First-principles data

K$_{5}$PaF$_{9}$ (Cmc2$_{1}$, No. 36)
functional: r2SCAN
nearest-neighbour Pa–F distance: 2.27 angstrom
nearest-neighbour K–F distance: 2.59 angstrom

Y$_{2}$CuAu (Fm$\bar{3}$m, No. 225)
functional: r2SCAN
nearest-neighbour Y–Au distance: 3.06 angstrom
nearest-neighbour Y–Cu distance: 3.06 angstrom

Li4Sm3YSe8 (R-3m)
functional: r2SCAN
nearest-neighbour Li–Se distance: 2.86 angstrom
nearest-neighbour Y–Se distance: 2.87 angstrom
nearest-neighbour Sm–Se distance: 2.91 angstrom

C16H13NO6W (P-1)
functional: r²SCAN+rVV10
nearest-neighbour H–C distance: 1.08 angstrom
nearest-neighbour C–O distance: 1.15 angstrom
nearest-neighbour N–C distance: 1.31 angstrom
nearest-neighbour W–C distance: 2.00 angstrom

La$_{2}$Mg$_{5}$Ag$_{3}$ (Cmc2$_{1}$, No. 36)
functional: r2SCAN
nearest-neighbour Mg–Ag distance: 2.74 angstrom
nearest-neighbour La–Ag distance: 3.06 angstrom

PbInPuCl$_{6}$ (P$\bar{3}$1c, No. 163)
functional: r²SCAN+U
nearest-neighbour Pu–Cl distance: 2.74 angstrom
nearest-neighbour Pb–Cl distance: 2.90 angstrom
nearest-neighbour In–Cl distance: 3.20 angstrom

Ba$_{2}$MnPd$_{3}$Sb$_{4}$ (P$\bar{4}$m2, No. 115)
functional: r²SCAN+rVV10
nearest-neighbour Pd–Sb distance: 2.71 angstrom
nearest-neighbour Mn–Sb distance: 2.76 angstrom
nearest-neighbour Ba–Sb distance: 3.58 angstrom

Sr$_{2}$Pd$_{9}$Al$_{16}$ (Immm, No. 71)
functional: r2SCAN
nearest-neighbour Pd–Al distance: 2.48 angstrom
nearest-neighbour Sr–Pd distance: 3.33 angstrom

C$_{6}$H$_{16}$Cu$_{2}$F$_{4}$N$_{2}$O$_{6}$P$_{2}$ (P2$_{1}$/c, No. 14)
functional: r²SCAN+rVV10
nearest-neighbour N–H distance: 1.03 angstrom
nearest-neighbour H–C distance: 1.09 angstrom
nearest-neighbour P–O distance: 1.51 angstrom
nearest-neighbour P–F distance: 1.58 angstrom
nearest-neighbour H–F distance: 1.66 angstrom
nearest-neighbour Cu–F distance: 1.91 angstrom

Hf$_{2}$Ti$_{3}$Fe$_{2}$ (C2/m, No. 12)
functional: r2SCAN
nearest-neighbour Ti–Fe distance: 2.42 angstrom
nearest-neighbour Hf–Fe distance: 2.61 angstrom

Mg$_{5}$ZrAg$_{6}$ (Immm, No. 71)
functional: r2SCAN
nearest-neighbour Mg–Ag distance: 2.87 angstrom
nearest-neighbour Zr–Ag distance: 2.89 angstrom

Mn$_{6}$ZnP$_{4}$ (P$\bar{6}$m2, No. 187)
functional: r2SCAN
nearest-neighbour Mn–P distance: 2.31 angstrom
nearest-neighbour Zn–P distance: 2.76 angstrom

Ta$_{2}$ZnC (P6$_{3}$/mmc, No. 194)
functional: r2SCAN
nearest-neighbour Ta–C distance: 2.17 angstrom
nearest-neighbour Ta–Zn distance: 2.83 angstrom

Hf$_{3}$Ge (I$\bar{4}$, No. 82)
functional: r2SCAN
nearest-neighbour Hf–Ge distance: 2.73 angstrom

Y4N2Te3 (C2/m)
functional: r²SCAN+rVV10
nearest-neighbour Y–N distance: 2.09 angstrom
nearest-neighbour Y–Te distance: 3.02 angstrom

Ba$_{6}$Zn$_{5}$ (Immm, No. 71)
functional: r2SCAN
nearest-neighbour Ba–Zn distance: 3.44 angstrom

CeUO$_{4}$ (R$\bar{3}$m, No. 166)
functional: r²SCAN+U
nearest-neighbour U–O distance: 2.15 angstrom
nearest-neighbour Ce–O distance: 2.45 angstrom

Mg6NiRh5 (Immm)
functional: r2SCAN
nearest-neighbour Mg–Rh distance: 2.64 angstrom
nearest-neighbour Mg–Ni distance: 2.67 angstrom

SrCr$_{4}$S$_{7}$ (P2$_{1}$, No. 4)
functional: r2SCAN
nearest-neighbour Cr–S distance: 2.33 angstrom
nearest-neighbour Sr–S distance: 3.08 angstrom

CuFeBr2Cl2 (P1)
functional: r²SCAN+U+rVV10
nearest-neighbour Fe–Cl distance: 2.23 angstrom
nearest-neighbour Cu–Cl distance: 2.28 angstrom
nearest-neighbour Fe–Br distance: 2.37 angstrom

CeAg₃Br₂Cl₆ (C2/m, No. 12)
functional: r²SCAN+rVV10
nearest-neighbour Ag–Br distance: 2.63 angstrom
nearest-neighbour Ce–Cl distance: 2.63 angstrom

Ba$_{2}$OS (Pmn2$_{1}$, No. 31)
functional: r²SCAN+rVV10
nearest-neighbour Ba–O distance: 2.56 angstrom
nearest-neighbour Ba–S distance: 3.11 angstrom

Tl$_{5}$PS$_{4}$Br$_{2}$ (Amm2, No. 38)
functional: r²SCAN+rVV10
nearest-neighbour P–S distance: 2.05 angstrom
nearest-neighbour Tl–S distance: 3.06 angstrom
nearest-neighbour Tl–Br distance: 3.16 angstrom

K$_{3}$Ni$_{2}$AsO$_{6}$ (C2/m, No. 12)
functional: r²SCAN+U
nearest-neighbour As–O distance: 1.88 angstrom
nearest-neighbour Ni–O distance: 2.11 angstrom
nearest-neighbour K–O distance: 2.58 angstrom